Calculated properties

Q: What does r²SCAN give for rhombohedral Mn2Fe3AlS8 (R-3m)?
A: The DOS within ~0.4 eV of E_F is 0.263 states/eV per atom, the spin polarization near E_F is -57.89 % and the maximum local spin moment is 3.949 μ_B.

Task: estimate the TASK result for WFeB2 (Pnma) (+2% uniaxial strain along [001]).
Answer: DOS within ~0.4 eV of E_F 0.441 states/eV per atom